DFT results

1. GaAlO3 (space group R-3), (0001) surface, 17.7 Å film: DFT-PBEsol surface energy γ 1.12 J/m²
2. YSc<sub>5</sub>In<sub>2</sub>N<sub>8</sub> (space group R3m, no. 160), S<sub>N</sub> (site 7 of 8), 1 in 24: DFT-PBE energy of substitution 0.57 eV